crystal	symmetry	method	remark	result
lead aluminum tantalum oxide Pb2AlTaO6	Fm-3m, cubic	WC	-	hole mass (harmonic mean over directions) 0.434 m_e; shear modulus (Hill average) 99.64 GPa; Young's modulus (Hill average) 253.4 GPa; elastic constant C11 292.8 GPa; elastic constant C12 131.3 GPa
Sn2SiGeO8	I-4m2, tetragonal	r2SCAN-L	-	hole mass (harmonic mean over directions) 2.859 m_e
K2Ca2SbAs	P4mm	GGA-PBEsol	doubtful	hole mass (harmonic mean over directions) 3.690 m_e
Ga2B2P3Sb	R3m	r²SCAN	-	hole mass (harmonic mean over directions) 0.234 m_e
strontium calcium cadmium selenide SrCa2Cd3Se6	C2, monoclinic	r²SCAN	-	hole mass (harmonic mean over directions) 0.562 m_e; highest zone-centre vibration of the computed cell 211.4 cm⁻¹
HfSi4C5	P3m1	GGA-PBEsol	-	hole mass (harmonic mean over directions) 0.708 m_e
Cs2KCu3As2	R-3m	HSE	-	hole mass (harmonic mean over directions) 1.060 m_e
SrSnP2O8	C2/m, monoclinic	GGA-PBEsol	doubtful	hole mass (harmonic mean over directions) 2.060 m_e